Calculated properties

According to a test of r2SCAN's magnetic order (no splitting calculated), YCr(BO$_{3}$)$_{2}$ (R$\bar{3}$) (remark: not an altermagnet) has an average altermagnetic spin splitting (HSE06) of 0.000 eV. According to a test of r2SCAN+U's magnetic order (no splitting calculated), alpha-Sr2V2O7 (P-1) (remark: not an altermagnet) has an average altermagnetic spin splitting (HSE06) of 0.000 eV. According to a test of r2SCAN+U's magnetic order (no splitting calculated), CuMnTeO$_{6}$ (Pc) (remark: not an altermagnet) has an average altermagnetic spin splitting (HSE06) of 0.000 eV. At the HSE level, LaMoO$_{3}$ (Pnma) shows an average altermagnetic spin splitting (HSE06) of 0.012 eV. According to a test of r2SCAN+U's magnetic order (no splitting calculated), La$_{3}$VO$_{6}$ (Cmc2$_{1}$) (remark: not an altermagnet) has an average altermagnetic spin splitting (HSE06) of 0.000 eV. According to a test of r2SCAN's magnetic order (no splitting calculated), K2LiMnH6 (Fm-3m) (remark: not an altermagnet) has an average altermagnetic spin splitting (HSE06) of 0.000 eV. At the a test of r2SCAN's magnetic order (no splitting calculated) level, CoAl$_{2}$O$_{4}$ spinel (remark: not an altermagnet) shows an average altermagnetic spin splitting (HSE06) of 0.000 eV. According to a test of r2SCAN+U's magnetic order (no splitting calculated), V$_{2}$Mo$_{2}$O$_{11}$ (C2/m) (remark: not an altermagnet) has an average altermagnetic spin splitting (HSE06) of 0.000 eV.